DFT results

| Compound | Space group | Functional | Remark | Energy relative to the P3221 structure [meV/atom] |
|---|---|---|---|---|
| rock-salt HgO | Fm-3m | LDA | doubtful: it includes the strain energy of another functional's geometry | 135.0 |